clean (100) surface of TiN, N atom (bonded to 2 C and Hf, and to Ti of the surface; N-C 1.46 to 1.47 Å, N-Hf 2.29 Å, N-surface Ti 2.28 Å; one of 2 alike) of intact adsorbed HfCp(NMe2)3, adsorption density 0.86 nm⁻² by r²SCAN ΔSCF on r²SCAN+rVV10 geometries (remark: its lab check passed, but had no case like this) → initial-state N 1s chemical shift referenced to the substrate signal 0.80 eV
beta-silicon nitride, Rh incorporated on the Si sublattice (Rh_Si), charge +1, atom: N with 2 Si at 1.75 to 1.76 Å and 1 Rh at 1.82 Å, 1.8 Å from the defect by r²SCAN ΔSCF (remark: such values missed their lab check) → initial-state contribution to the N 1s core-level shift relative to the same site in the perfect crystal 2.31 eV
Si3N4/Al0.25Ga0.75N stack with interfaces on the polar Al0.25Ga0.75N faces, N atom (bonded to 2 Al at 1.89 to 1.92 Å and 2 Ga at 1.94 to 1.96 Å; 1.9 Å from the defect's centre; 1.3 Å into the Al0.25Ga0.75N from the interface at the metal face (0001) of Al0.25Ga0.75N) at an Al dangling bond (backed by three N) (charge 0; spin moment 1 μB; 0.7 Å into the Al0.25Ga0.75N from the interface at the metal face (0001) of Al0.25Ga0.75N) in a stack by PBEsol ΔSCF on HSE06 geometries (remark: atoms' shifts narrowly missed their lab check; one small model of the interface) → initial-state contribution to the N 1s core-level shift relative to the same atom without the defect 0.10 eV, screening part of the defect-induced N 1s core-level shift (same atom, with vs. without the defect) -0.11 eV
H_fcc/Ru(0001) at θ_H = 1, N atom (in C6H19N2Si, which has no bond to the surface; bonded to H, 2 C and Si) of reacted SiMe2(NMe2)2 (turned into C6H19N2Si (with H from the slab, with no bond to the surface)), adsorption density 0.99 nm⁻² by r²SCAN ΔSCF on r²SCAN+rVV10 geometries (remark: not checked against measurements; other products may be lower) → initial-state part of the N 1s shift (relative to N bonded to 2 C and Si in gaseous SiMe2(NMe2)2, after adding the adsorbate-free surface's work function) 5.06 eV